DFT results

Calculations on C on Al's site in Al7BN8 in Cm (an ordered alloy, on the 4b site with 4 N neighbours at a mean 1.90 Å, in the growth that favours it most, with chemical potentials relative to the elements of 0 eV for C and -2.23 eV for Al) with r2SCAN with HSE06 band edges (remark: the host itself is unstable; the chemical potentials are unsure; not checked against measurements) yield a formation energy E_f of the defect with charge +1 for a Fermi level at the top of the valence band of 0.96 eV, a formation energy E_f of the defect with charge -1 for a Fermi level at the top of the valence band of 7.97 eV and an E_form (EF at midgap) of 3.51 eV.
With r2SCAN with HSE06 band edges, we obtain for the O interstitial in alpha-Si3N4 (dopant-favourable growth limit, μ_O − μ_O(elemental) = -3.87 eV) (remark: a lower state may be missing; not checked against measurements) a formation energy E_f of the defect with charge +1 for a Fermi level at the top of the valence band of 4.44 eV, a formation energy E_f of the defect with charge 0 for a Fermi level at the top of the valence band of 5.47 eV, a formation energy E_f of the defect with charge -1 for a Fermi level at the top of the valence band of 8.17 eV, a formation energy E_f of the defect with charge -2 for a Fermi level at the top of the valence band of 10.77 eV and an E_form (EF at midgap) of 4.64 eV.